First-principles data

According to RPBE, O at the Σ9 (221)[1-10] symmetric tilt grain boundary in fcc Rh (1.15 solute atoms per nm²) (remark: the same calculation in r2SCAN missed its lab check) has a segregation energy from its most stable site in bulk Rh (negative if bound) (most stable site) of -0.96 eV.